With RPBE, we obtain for Pt5B4 (P63/mmc) (remark: doubtful: it includes the strain energy of another functional's geometry) a heat of formation of -0.01 eV per atom. Calculations on MnBiFe2O6 (R3) with PET-OMat-S (machine-learned potential) (remark: not the ground state) yield an atomic volume of 11.9 Å³/atom.